| Formula | Symmetry | Functional | net magnetization [Bohr magnetons per atom] |
|---|---|---|---|
| Fe2Ni8In | C2/m | r2SCAN meta-GGA | 0.97 |
| TiNbMnFe | P4mm | r2SCAN meta-GGA | 0.00 |
| Bi2CoO3(SO4) | Pbcm | r2SCAN+U+rVV10 | 0.00 |
| Eu2Pt2O7 | Fd-3m | r2SCAN meta-GGA | 1.09 |
| Cs3Sc2USe6 | C2/m | r2SCAN+rVV10 | 0.00 |
| MnFeB | P-1 | r2SCAN meta-GGA | 0.00 |
| Y2Ta4Al3C3 | C2/c | r2SCAN meta-GGA | 0.06 |
| CuAl2S4 | Fd-3m | r2SCAN meta-GGA | 0.00 |
| CsAgCrCl6 | C2 | r2SCAN+U+rVV10 | 0.00 |
| Fe2AlGe | Pm-3m | r2SCAN meta-GGA | 0.21 |
| EuLuSi4N7 | P63mc | r2SCAN meta-GGA | 0.54 |
| Cu3MoCl9 | Cc | r2SCAN+rVV10 | 0.00 |
| TiCo4Ga | F-43m | r2SCAN meta-GGA | 0.99 |
| Mg4MnTa3N8 | R-3m | r2SCAN meta-GGA | 0.28 |
| NaMnHfS4 | Cm | r2SCAN meta-GGA | 0.57 |
| Rb2ScPuO6 | Fm-3m | r2SCAN meta-GGA | 0.00 |
| Ce2OCl3 | C2/m | r2SCAN+U | 0.00 |
| AcCoAsO6 | C2 | r2SCAN+U | 0.00 |
| Na2FeOsO6 | C2/m | r2SCAN+U | 0.40 |
| GdSeBr | Pmmn | r2SCAN+rVV10 | 0.00 |
| Ni5Rh6Zn | Immm | r2SCAN meta-GGA | 0.80 |
| Ni4Pd5 | I4/mmm | r2SCAN meta-GGA | 0.55 |
| La4Sn2As | I-42d | r2SCAN meta-GGA | 0.10 |
| BiPdSnO6 | P-31c | r2SCAN meta-GGA | 0.00 |